DFT results

| Compound | Case | Method | Remark | Result |
|---|---|---|---|---|
| a-In-Zn-O (cation ratio In:Zn = 1:3) | O atom (bonded to 4 Zn; 2.84 Å from the defect) at an O vacancy holding one H (charge -1; as H on metal; the missing O was bonded to 2 In and 2 Zn; nearest metals Zn at 1.9 Å, In at 1.9 Å, Zn at 2.1 Å, In at 2.4 Å and Zn at 2.7 Å) | DFT-r2SCAN | such values missed their lab check; a learned potential made the glass; it may ionize in a larger cell; metals trap two of the electrons, and in HSE06 such forms are almost never as stable as charge +1 | quadrupole coupling C_Q of ¹⁷O 4.22 MHz; field-gradient asymmetry η 0.14 |
| amorphous oxide with a metal composition of In:Ga:Zn = 3:1:1 | O atom (bonded to 2 In and 1 Zn at 1.89 to 2.12 Å), defect-free quenched configuration #5 | r²SCAN with semicore states | such values missed their lab check; a learned potential made the glass; the sign means little, as η is near 1 | quadrupole coupling C_Q of ¹⁷O -5.17 MHz |
| amorphous oxide with a metal composition of In:Ga:Zn = 2:1:2 | O atom (bonded to 3 In and 1 Zn; 3.76 Å from the defect) at interstitial H (charge -1; as a hydroxyl; nearest metals In at 2.6 Å, In at 2.7 Å, Ga at 2.7 Å, In at 2.8 Å and In at 3.0 Å) | DFT-r2SCAN | such values missed their lab check; a learned potential made the glass; it may ionize in a larger cell; metals trap two of the electrons, and in HSE06 such forms are almost never as stable as charge +1; includes a lasting rearrangement of the glass | quadrupole coupling C_Q of ¹⁷O -3.09 MHz; field-gradient asymmetry η 0.68 |
| amorphous In-Ga oxide (In:Ga = 1:2) | O atom (bonded to 2 In and 2 Ga; 3.85 Å from the defect) at interstitial H (charge -1; as H on metal; nearest metals Ga at 1.7 Å, In at 1.9 Å, Ga at 3.1 Å, Ga at 3.2 Å and In at 3.2 Å) | DFT-r2SCAN | such values missed their lab check; a learned potential made the glass; usually not the lowest form at this charge; includes a lasting rearrangement of the glass | quadrupole coupling C_Q of ¹⁷O -1.19 MHz; field-gradient asymmetry η 0.78 |
| a-In-Ga-O (cation ratio In:Ga = 3:1) | O atom (bonded to 3 In and 1 Ga; 2.54 Å from the defect) at interstitial H (charge -1; as H on metal; nearest metals In at 1.8 Å, In at 2.3 Å, Ga at 2.4 Å, Ga at 2.6 Å and Ga at 2.9 Å) | HSE06 on r²SCAN geometries | such values missed their lab check; a learned potential made the glass; it may ionize in a larger cell; usually not the lowest form at this charge | quadrupole coupling C_Q of ¹⁷O 3.80 MHz |
| amorphous oxide with a metal composition of In:Ga:Zn = 2:3:1 | O atom (bonded to 1 In and 2 Ga; to 1 In and 3 Ga without the defect; 2.94 Å from the defect) at an O vacancy holding one H (charge +1; as H on metal; the missing O was bonded to 1 In, 1 Ga and 1 Zn; nearest metals In at 1.7 Å, Zn at 2.1 Å, Ga at 2.4 Å, In at 3.2 Å and In at 3.4 Å) | HSE06 on r²SCAN geometries | such values missed their lab check; a learned potential made the glass; includes a lasting rearrangement of the glass | quadrupole coupling C_Q of ¹⁷O 5.68 MHz |
| a-In-Zn-O (cation ratio In:Zn = 1:2) | O atom (bonded to 1 In and 3 Zn; 2.70 Å from the defect) at an O vacancy holding one H (charge -1; as H on metal; the missing O was bonded to 2 In and 2 Zn; nearest metals Zn at 1.9 Å, In at 2.1 Å, In at 2.3 Å, Zn at 2.7 Å and Zn at 3.2 Å) | LAK on r²SCAN geometries | such values missed their lab check; a learned potential made the glass; it may ionize in a larger cell; metals trap two of the electrons, and in HSE06 such forms are almost never as stable as charge +1 | quadrupole coupling C_Q of ¹⁷O -1.32 MHz |
| amorphous Ga-Zn oxide (Ga:Zn = 2:1) | O atom (bonded to 2 Ga and 1 Zn; 3.38 Å from the defect) at interstitial H (charge -1; as a hydroxyl; nearest metals Zn at 2.3 Å, Ga at 2.4 Å, Zn at 2.9 Å, Ga at 2.9 Å and Ga at 3.1 Å) | HSE06 on r²SCAN geometries | such values missed their lab check; a learned potential made the glass; metals trap two of the electrons; includes a lasting rearrangement of the glass | quadrupole coupling C_Q of ¹⁷O 5.45 MHz |
| a-In-Zn-O (cation ratio In:Zn = 1:5) | O atom (bonded to 4 Zn at 1.88 to 2.13 Å), defect-free quenched configuration #4 | r²SCAN with semicore states | such values missed their lab check; a learned potential made the glass | quadrupole coupling C_Q of ¹⁷O 3.59 MHz |
| a-In-Ga-O (cation ratio In:Ga = 1:5) | O atom (bonded to 1 In and 2 Ga at 1.85 to 2.19 Å), defect-free quenched configuration #5 | r²SCAN with semicore states | such values missed their lab check; a learned potential made the glass | quadrupole coupling C_Q of ¹⁷O 5.80 MHz |
| a-Ga-Zn-O (cation ratio Ga:Zn = 1:5) | O atom (bonded to 1 Ga and 3 Zn; 3.70 Å from the defect) at interstitial H (charge +1; as a hydroxyl; nearest metals Zn at 2.4 Å, Zn at 2.5 Å, Zn at 2.5 Å, Zn at 2.6 Å and Zn at 2.8 Å) | DFT-r2SCAN | such values missed their lab check; a learned potential made the glass; includes a lasting rearrangement of the glass | quadrupole coupling C_Q of ¹⁷O 2.50 MHz; field-gradient asymmetry η 0.85 |
| amorphous oxide with a metal composition of In:Ga:Zn = 3:2:1 | O atom (bonded to 2 In and 1 Ga; to 3 In and 1 Ga without the defect; 3.86 Å from the defect) at an O vacancy with one H 2.3 Å away (charge -1; as H on metal; the missing O was bonded to 2 In and 2 Ga; the metals nearest to the vacant site are In at 1.8 Å, Ga at 2.2 Å, In at 2.4 Å, Ga at 2.4 Å and In at 2.8 Å) | HSE06 on r²SCAN geometries | such values missed their lab check; a learned potential made the glass; metals trap two of the electrons, and in HSE06 such forms are almost never as stable as charge +1 | quadrupole coupling C_Q of ¹⁷O 4.57 MHz |
| InGaZnO₄ (amorphous, low density, 5.53 g/cm³) | O atom (bonded to 1 In, 1 Ga and 2 Zn; 2.84 Å from the defect) at an O vacancy with one H 2.6 Å away (charge -1; as H on metal; the missing O was bonded to 2 In and 1 Zn; the metals nearest to the vacant site are In at 1.5 Å, In at 1.9 Å, Zn at 3.3 Å, Zn at 3.4 Å and Zn at 3.5 Å) | LAK on r²SCAN geometries | such values missed their lab check; a learned potential made the glass; the structure isn't a minimum in HSE06; metals trap two of the electrons, and in HSE06 such forms are almost never as stable as charge +1; the sign means little, as η is near 1 | quadrupole coupling C_Q of ¹⁷O -2.11 MHz |
| a-Ga-Zn-O (cation ratio Ga:Zn = 1:1) | O atom (bonded to 3 Ga; 3.91 Å from the defect) at an O vacancy (charge +2; the missing O was bonded to 1 Ga and 3 Zn; nearest metals Ga at 2.2 Å, Zn at 2.7 Å, Zn at 2.8 Å, Zn at 2.8 Å and Zn at 3.1 Å) | HSE06 on r²SCAN geometries | such values missed their lab check; a learned potential made the glass; includes a lasting rearrangement of the glass | quadrupole coupling C_Q of ¹⁷O 5.34 MHz |
| amorphous In-Ga-Zn oxide (In:Ga:Zn = 4:1:1) | O atom (bonded to 2 In and 1 Ga at 1.84 to 2.06 Å), defect-free, quenched sample 6 | r²SCAN with semicore states | such values missed their lab check; a learned potential made the glass | quadrupole coupling C_Q of ¹⁷O 5.28 MHz |
| amorphous In-Zn oxide (In:Zn = 5:1) | O atom (bonded to 3 In and 1 Zn; 3.11 Å from the defect) at interstitial H (charge -1; as H on metal; nearest metals In at 1.7 Å, In at 1.8 Å, In at 2.7 Å, Zn at 3.4 Å and Zn at 3.6 Å) | HSE06 on r²SCAN geometries | such values missed their lab check; a learned potential made the glass; usually not the lowest form at this charge; the sign means little, as η is near 1 | quadrupole coupling C_Q of ¹⁷O 1.20 MHz |